According to DFT-r2SCAN, Ga2AlAg3Sc3Li3 [Imm2] has a formation energy of -0.39 eV/atom.

At the BLYP level, InZnIrBa [R3m] shows a formation energy of -0.43 eV/atom.

According to DFT-r2SCAN, NiRhV6 [Pm-3] has a formation energy of -0.26 eV/atom.

According to DFT-PBEsol, Ag2ZnPbSe4 [I-4] has a formation energy of -0.23 eV/atom.

According to DFT-r2SCAN, Al5AsSb4 [R3m] has a formation energy of -0.30 eV/atom.

According to GAM, SnAgZn2Pd4 [P4/mmm] (remark: doubtful: it relaxed to a cell whose proportions differ from the given one's by over 8%) has a formation energy of -0.49 eV/atom.

According to DFT-r2SCAN, FrTl2NbSeS3 [Cm] has a formation energy of -1.00 eV/atom.

According to PET-OMat-S+D3(BJ) (machine-learned potential), PSeCl [P3m1] has a formation energy of -0.32 eV/atom.

At the DFT-r2SCAN level, Al5InP6 [P3m1] shows a formation energy of -0.66 eV/atom.

According to PET-MAD-S 1.6 (machine-learned potential), WSeTe [Pm] (remark: doubtful: it includes the strain energy of another functional's geometry) has a formation energy of -0.33 eV/atom.

At the DFT-PBEsol level, Al2Pt3Ca [P6/mmm] shows a formation energy of -1.02 eV/atom.

According to SOGGA11, AlKGeO4 [I-4] has a formation energy of -2.01 eV/atom.

At the optB88-vdW level, InAu2Ca [Fm-3m] (remark: doubtful: it includes the strain energy of another functional's geometry) shows a formation energy of -0.66 eV/atom.

According to r2SCAN+SOC, MgAg2Al2 [C2/m] has a formation energy of -0.08 eV/atom.

According to DFT-r2SCAN, Cu3AgPt [R3m] has a formation energy of 0.01 eV/atom.

At the DFT-HSE06 level, HfZn6O8 [Fm-3m] shows a formation energy of -1.74 eV/atom.

According to DFT-r2SCAN, InLaSe2 [R-3m] has a formation energy of -1.56 eV/atom.

At the PBEsol+SOC level, ZnBeTe2 [P3m1] (remark: doubtful: it includes the strain energy of another functional's geometry) shows a formation energy of -0.32 eV/atom.

According to DFT-HSE06, antiperovskite manganese copper nitride [Pm-3m] (remark: not the ground state) has a formation energy of -0.20 eV/atom.

At the LAK level, Ti4W3Ta2 [P-3m1] (remark: doubtful: it includes the strain energy of another functional's geometry) shows a formation energy of 0.13 eV/atom.

At the OFR2 level, ZnHfAl [I4mm] shows a formation energy of -0.23 eV/atom.

According to DFT (LDA), Y2ZnMg3Si4 [Fmmm] has a formation energy of -0.36 eV/atom.

At the PET-MAD-S 1.6 (machine-learned potential) level, TiSi4C5 [P3m1] shows a formation energy of -0.29 eV/atom.

At the DFT (LDA) level, SnGaCu [F-43m] shows a formation energy of -0.06 eV/atom.

At the DFT-r2SCAN level, K2I3Cl [P-1] shows a formation energy of -1.34 eV/atom.

At the DFT-PBEsol level, WScMg2S3O3 [P1] shows a formation energy of -1.83 eV/atom.

At the DFT-HSE06 level, chalcopyrite CuBSe2 [I-42d] shows a formation energy of -0.25 eV/atom.

According to DFT (LDA), AlIn4As3Sb2 [Cm] (remark: doubtful: it includes the strain energy of another functional's geometry) has a formation energy of -0.19 eV/atom.

According to SevenNet-l3i5 (machine-learned potential), VTa3C2Si2 [Pm] has a formation energy of -0.54 eV/atom.

At the DFT-r2SCAN level, antiperovskite InNi3N shows a formation energy of -0.14 eV/atom.

According to DFT-r2SCAN, NbCuIn2 [P4/mmm] has a formation energy of -0.02 eV/atom.

At the DFT-r2SCAN level, AuMgBa [P4/nmm] shows a formation energy of -0.58 eV/atom.